{"compound": "otherwise Cl-covered Si(001)-2×1", "system": "reaction SbCl3(g) → SbCl2* + Cl* (dissociative adsorption) at the two atoms of one dimer (bare Si and bare Si), 2.36 nm² cell", "method": "RPBE//r²SCAN+rVV10", "remark": "not checked against measurements", "pre-reaction adsorption energy, negative when bound [eV]": 0.33, "energy of reaction, from isolated reactants to product [eV]": -0.97}
{"compound": "α-cristobalite SiO2(101) surface with 4.9 NH2/nm²", "system": "reaction N-H* + InMe3 → N-InMe2* + CH4 (first ligand exchange), 1.63 nm² supercell", "method": "HSE06-D3(BJ)//r²SCAN+rVV10 with a ωB97M-V cluster correction", "remark": "not checked against measurements; the surface is metastable, as it has a lower form", "reactant Ead (negative for exothermic adsorption) [eV]": -1.19, "E(separated products) − E(separated reactants) [eV]": -1.17, "reaction energy ΔE from non-interacting reactants to adsorbed products, desorption not included [eV]": -1.39, "desorption energy of the gaseous byproduct [eV]": 0.22}